Simulation summary

an isolated pair of neutral He and N atoms, lowest electronic state found, relative to the separate atoms
functional: scalar-relativistic ωB97M-V
remark: not checked against measurements
interaction energy (1.2 Å apart): 3.359 eV
interaction energy (1.3 Å apart): 3.136 eV
interaction energy (1.4 Å apart): 2.354 eV
interaction energy (1.5 Å apart): 1.661 eV
interaction energy (1.6 Å apart): 1.163 eV
interaction energy (1.8 Å apart): 0.557 eV

an isolated pair of neutral Li and Ar atoms, lowest electronic state found, relative to the separate atoms
functional: scalar-relativistic ωB97M-V
remark: not checked against measurements
interaction energy (2 Å apart): 0.603 eV
interaction energy (2.2 Å apart): 0.363 eV
interaction energy (2.4 Å apart): 0.250 eV
interaction energy (2.6 Å apart): 0.184 eV
interaction energy (2.8 Å apart): 0.139 eV
interaction energy (3 Å apart): 0.105 eV

pair of neutral Kr and Cd atoms in vacuum, lowest electronic state found, relative to the separate atoms
functional: scalar-relativistic LDA
remark: not checked against measurements
interaction energy (3.5 Å apart): -0.049 eV

pair of neutral Fe and Cs atoms in vacuum, lowest electronic state found, relative to the separate atoms
functional: scalar-relativistic ωB97M-V
remark: not checked against measurements
interaction energy (2.2 Å apart): 1.040 eV
interaction energy (2.4 Å apart): 0.292 eV
interaction energy (2.6 Å apart): -0.122 eV

pair of neutral Si and Kr atoms in vacuum, lowest electronic state found, relative to the separate atoms
functional: scalar-relativistic Hartree-Fock
remark: not checked against measurements
interaction energy (0.5 Å apart): 1052.6 eV
interaction energy (0.6 Å apart): 596.6 eV
interaction energy (0.7 Å apart): 357.2 eV
interaction energy (0.8 Å apart): 230.0 eV
interaction energy (0.9 Å apart): 156.1 eV
interaction energy (1 Å apart): 108.7 eV

an isolated pair of neutral Ne and Ti atoms, lowest electronic state found, relative to the separate atoms
functional: scalar-relativistic LDA
remark: not checked against measurements
interaction energy (0.125 Å apart): 10888.2 eV
interaction energy (0.15 Å apart): 7933.6 eV
interaction energy (0.2 Å apart): 4559.7 eV
interaction energy (0.25 Å apart): 2839.3 eV
interaction energy (0.3 Å apart): 1896.3 eV
interaction energy (0.35 Å apart): 1341.4 eV

pair of neutral F and Fe atoms in vacuum, lowest electronic state found, relative to the separate atoms
functional: scalar-relativistic ωB97M-V
remark: not checked against measurements
interaction energy (0.125 Å apart): 11316.2 eV
interaction energy (0.15 Å apart): 8186.4 eV
interaction energy (0.2 Å apart): 4647.7 eV
interaction energy (0.25 Å apart): 2883.4 eV
interaction energy (0.3 Å apart): 1923.9 eV
interaction energy (0.35 Å apart): 1346.8 eV

pair of neutral Cu and Os atoms in vacuum, lowest electronic state found, relative to the separate atoms
functional: scalar-relativistic Hartree-Fock
remark: not checked against measurements; lacks spin-orbit coupling, which matters here
interaction energy (1.6 Å apart): 11.81 eV
interaction energy (1.8 Å apart): 5.289 eV
interaction energy (2 Å apart): 2.112 eV
interaction energy (2.2 Å apart): 0.771 eV

pair of neutral Ag and In atoms in vacuum, lowest electronic state found, relative to the separate atoms
functional: scalar-relativistic ωB97M-V
remark: not checked against measurements
interaction energy (0.8 Å apart): 640.9 eV
interaction energy (0.9 Å apart): 404.1 eV
interaction energy (1 Å apart): 261.2 eV
interaction energy (1.1 Å apart): 171.3 eV
interaction energy (1.2 Å apart): 112.8 eV
interaction energy (1.3 Å apart): 73.56 eV

pair of neutral N and Xe atoms in vacuum, lowest electronic state found, relative to the separate atoms
functional: scalar-relativistic PBE0
remark: not checked against measurements
interaction energy (3 Å apart): 0.093 eV
interaction energy (3.25 Å apart): 0.031 eV

pair of neutral H and Ca atoms in vacuum, lowest electronic state found, relative to the separate atoms
functional: scalar-relativistic CCSD(T)
remark: not checked against measurements
interaction energy (0.25 Å apart): 352.0 eV
interaction energy (0.3 Å apart): 248.4 eV
interaction energy (0.35 Å apart): 179.0 eV
interaction energy (0.4 Å apart): 130.8 eV
interaction energy (0.45 Å apart): 96.87 eV
interaction energy (0.5 Å apart): 72.73 eV

pair of neutral Ge and Tc atoms in vacuum, lowest electronic state found, relative to the separate atoms
functional: scalar-relativistic LDA
remark: not checked against measurements
interaction energy (0.7 Å apart): 621.4 eV
interaction energy (0.8 Å apart): 372.8 eV
interaction energy (0.9 Å apart): 232.4 eV
interaction energy (1 Å apart): 146.5 eV
interaction energy (1.1 Å apart): 92.34 eV
interaction energy (1.2 Å apart): 57.94 eV

pair of neutral C and Ag atoms in vacuum, lowest electronic state found, relative to the separate atoms
functional: scalar-relativistic LDA
remark: not checked against measurements
interaction energy (0.45 Å apart): 790.9 eV
interaction energy (0.5 Å apart): 591.3 eV
interaction energy (0.6 Å apart): 332.3 eV
interaction energy (0.7 Å apart): 185.0 eV
interaction energy (0.8 Å apart): 104.7 eV
interaction energy (0.9 Å apart): 60.59 eV

pair of neutral Kr and Re atoms in vacuum, lowest electronic state found, relative to the separate atoms
functional: scalar-relativistic LDA
remark: not checked against measurements; lacks spin-orbit coupling, which matters here
interaction energy (1.1 Å apart): 140.6 eV
interaction energy (1.2 Å apart): 90.78 eV
interaction energy (1.3 Å apart): 59.44 eV
interaction energy (1.4 Å apart): 39.26 eV
interaction energy (1.5 Å apart): 25.78 eV
interaction energy (1.6 Å apart): 16.98 eV

pair of neutral Ir and Pt atoms in vacuum, lowest electronic state found, relative to the separate atoms
functional: scalar-relativistic MP2
remark: not checked against measurements; lacks spin-orbit coupling, which matters here; far from CCSD(T), as second order isn't enough
interaction energy (1.6 Å apart): 13.53 eV
interaction energy (1.8 Å apart): 1.347 eV

pair of neutral He and Cs atoms in vacuum, lowest electronic state found, relative to the separate atoms
functional: scalar-relativistic ωB97M-V
remark: not checked against measurements
interaction energy (0.35 Å apart): 667.6 eV
interaction energy (0.4 Å apart): 485.9 eV
interaction energy (0.45 Å apart): 365.9 eV
interaction energy (0.5 Å apart): 282.0 eV
interaction energy (0.6 Å apart): 173.3 eV
interaction energy (0.7 Å apart): 109.3 eV

pair of neutral Co and Sb atoms in vacuum, lowest electronic state found, relative to the separate atoms
functional: scalar-relativistic PBE0
remark: not checked against measurements
interaction energy (0.7 Å apart): 643.1 eV
interaction energy (0.8 Å apart): 395.1 eV
interaction energy (0.9 Å apart): 249.7 eV
interaction energy (1 Å apart): 159.3 eV
interaction energy (1.1 Å apart): 100.1 eV
interaction energy (1.2 Å apart): 63.25 eV

an isolated pair of neutral N and Br atoms, lowest electronic state found, relative to the separate atoms
functional: scalar-relativistic CCSD(T)
remark: not checked against measurements
interaction energy (0.125 Å apart): 11491.4 eV
interaction energy (0.15 Å apart): 8270.4 eV
interaction energy (0.2 Å apart): 4750.2 eV
interaction energy (0.25 Å apart): 3046.6 eV
interaction energy (0.4 Å apart): 991.5 eV
interaction energy (0.45 Å apart): 713.5 eV

pair of neutral Ni and Sb atoms in vacuum, lowest electronic state found, relative to the separate atoms
functional: scalar-relativistic CCSD(T)
remark: not checked against measurements
interaction energy (1.3 Å apart): 38.30 eV
interaction energy (1.4 Å apart): 23.85 eV
interaction energy (1.5 Å apart): 14.54 eV
interaction energy (1.6 Å apart): 8.323 eV
interaction energy (1.8 Å apart): 1.815 eV
interaction energy (2 Å apart): -0.548 eV